Calculated properties

1. In-Ga-Zn oxide (amorphous, 2:1:3 metal atomic ratio), O atom (bonded to 2 In and 2 Zn; 3.86 Å from the defect) at two interstitial H from a split H2 (charge 0; as one H on metal and a hydroxyl; the metals nearest to either H are Zn at 1.7 Å, Zn at 1.8 Å, Zn at 2.2 Å, In at 2.6 Å and In at 2.8 Å): r2SCAN meta-GGA (remark: not checked against measurements; a learned potential made the glass; with the core hole its sign may differ) O 1s BE shift (initial state only) vs. mean O BE of the defect-free film 0.23 eV, O 1s binding energy shift in the initial-state approximation, relative to the same atom without the defect 0.01 eV
2. Ru (P63/mmc), free-standing 0.68 nm thick (11-20) film, 5 atomic layers, with 5 H atoms/nm² adsorbed in an ordered layer on the top face: PBEsol on rescaled r2SCAN geometries (remark: this method missed its lab check on elements' work functions) WF (avg. of top and bottom faces) 4.76 eV
3. GaN (10-10) surface, bare before adsorption, with 8.1 × 10¹⁴ Cl atoms/cm² adsorbed, reaction Cl(g) → Cl(surface), 0.99 nm² cell: rev-vdW-DF2//r2SCAN+rVV10 (remark: not checked against measurements; a rebuilt layer, which a real surface needn't reach) average ΔE of reaction over the coverage range from zero to the present coverage -2.91 eV
4. gas-phase conversion of SiH2ClOH to SiH2(OH)2 via protonolysis by H2O with release of HCl: PBE0-D3(BJ)//ωB97X-D3(BJ) (remark: the same calculation in ωB97M-V missed its lab check on activation energies) activation enthalpy at 298 K relative to the separated reactants on the singlet surface 60.5 kJ mol⁻¹
5. hydroxylated rutile SnO2(110), with 4.7 terminal OH and 4.7 bridging OH per nm², reaction O-H* + AlMe3 → O-AlMe2* + CH4 (first ligand exchange), 1.29 nm² cell: rev-vdW-DF2//r2SCAN+rVV10 (remark: not checked against measurements; other bonds change too; sensitive to the slab's thickness) ΔE_ads before reaction (negative if bound) -1.07 eV, E(separated products) − E(separated reactants) -2.70 eV, reaction energy ΔE, separated reactants → adsorbed products (before desorption) -2.88 eV, product desorption energy 0.18 eV
6. indium zinc oxide (amorphous, 1 In per 3 Zn), O atom (bonded to 2 In and 2 Zn; to 2 In and 1 Zn without the defect; 3.36 Å from the defect) at interstitial H (charge +1; as a hydroxyl; nearest metals Zn at 2.4 Å, Zn at 2.4 Å, Zn at 2.5 Å, Zn at 2.5 Å and In at 3.0 Å): HSE06 on r2SCAN geometries (remark: such values missed their lab check; a learned potential made the glass; includes a lasting rearrangement of the glass) ¹⁷O quadrupole coupling C_Q (eQV_zz/h) -3.59 MHz
7. thermal ALD of NiSi2 on Si-terminated NiSi2(111) from Ni(EtCp)2, then SiH4, then H2, doses: 10 Pa for 2 s then 100 Pa for 10 s then 100 Pa for 10 s, with 5 s purges: a mean-field microkinetic model on rev-vdW-DF2 (worse than guessing on published processes) (remark: this model missed its lab check; growth from the precursor alone may be false; the model has no sink for the precursor's carbon, so any that stays limits growth; saturation is unsure, as dense layers rebuild the surface; unlimited, CVD-like growth from an endless supply of gas, off the film's composition) net Ni GPC at 200 °C 2.0 atoms/nm², net Si GPC at 200 °C 0.12 atoms/nm², net Ni GPC at 400 °C 750 atoms/nm², net Si GPC at 400 °C 13 atoms/nm²
8. Si(100)-p(2×2) (clean, buckled dimers), N atom (bonded to C and Ta) of intact adsorbed Ta(NtBu)(NEt2)3, coverage 0.42 per nm²: r2SCAN ΔSCF on r2SCAN+rVV10 geometries (remark: its lab check passed, but had no case like this; at best metastable, as a reacted form is lower) N 1s BE (vs. E_vac of the adsorbate-free surface, one-point calibration to experiment) 402.32 eV
9. excess carbon atom in a-TaC, mean over cells, without zero-point energy: RPBE on rescaled r2SCAN geometries (remark: not checked against measurements; the glass itself settled at a site, which makes this unsure; a cell of the glass isn't fully settled; a most stable site has a host atom moved to another place, and a lower one may have been missed; a learned potential made the glass) solution energy at the most stable site per atom, relative to diamond -0.30 eV
10. fluorinated m-ZrO2(-111) with 18.0 F/nm², reaction Zr* + 4 F* + 2 HCOOH(g) → Zr vacancy + ZrF2(HCOO)2(g) + 2 HF(g) at a top Zr atom (originally bonded to 6 F; already out on the surface, 6.4 Å from its lattice site), in a rebuilt form of the surface, 1.33 nm² cell: r2SCAN+rVV10 (remark: this method missed its lab check on which materials etch; the surface has many rebuilt forms, and lower ones may exist; the surface is metastable, as it has a lower form) net reaction energy per atom removed 2.91 eV
11. one In atom on free-standing pristine monolayer 1H-MoS2, at 4% biaxial tension: rev-vdW-DF2 on r2SCAN+rVV10 geometries (remark: not checked against measurements) barrier to cross the sheet from its landing position 4.66 eV
12. low-cristobalite SiO2(101) (single-silanol coverage: 4.9 nm⁻²), band of the Si-O stretch of O bonded to Mg and Si (the lower in wavenumber of 2 such; one mode per cell) at the reacting site before the step Mg-O-H* + Hf(NMe2)4 → Mg-O-Hf(NMe2)3* + HNMe2 (earlier: MgCp2 binds at O-H and loses Cp as CpH, then H2O replaces the grafted group's Cp with OH, releasing CpH), 1.6 nm² cell: rev-vdW-DF2 (remark: such values missed their lab check in r2SCAN+rVV10; other bonds also changed, which the equation doesn't show) vibrational frequency in the harmonic approximation 1017 cm⁻¹